| crystal | space group | theory | mean interatomic distance between hafnium and its 10 nearest neighbouring atoms [angstrom] |
|---|---|---|---|
| HfScPdAu3 | Imm2 | r2SCAN | 2.872 |